LAK on r²SCAN geometries predicts that an O atom (bonded to 1 In and 2 Zn; 2.83 Å from the defect) at an O vacancy holding one H (charge -1; as H on metal; the missing O was bonded to 3 In and 1 Ga; nearest metals In at 2.2 Å, In at 2.6 Å, Ga at 2.7 Å, In at 2.8 Å and In at 3.3 Å) in amorphous In-Ga-Zn oxide (In:Ga:Zn = 5:1:6) (remark: such values missed their lab check; a learned potential made the glass; it may ionize in a larger cell; metals trap two of the electrons, and in HSE06 such forms are almost never as stable as charge +1) has a ¹⁷O quadrupole coupling C_Q (eQV_zz/h) of 3.68 MHz.

LAK on r²SCAN geometries gives a Zn atom (bonded to 5 O at 1.93 to 2.36 Å) in In-Zn-O in the amorphous phase (In:Zn at. ratio 5:1) (defect-free, melt-quenched sample 3) (remark: such values missed their lab check; a learned potential made the glass) a ⁶⁷Zn quadrupole coupling constant (C_Q) of 17.4 MHz.